film of Sc<sub>2</sub>C(0001) on Y<sub>2</sub>Si<sub>2</sub>O<sub>7</sub>(110) by r2SCAN+rVV10 (remark: this method failed a lab check: work of separation) -> W<sub>sep</sub> 1.31 J m-2
film of WN(10-12) on LaRh(010) by r2SCAN+rVV10 -> W<sub>sep</sub> 3.09 J m-2, smallest cross-interface atomic separation 2.61 Å, contact potential V<sub>c</sub> 1.52 eV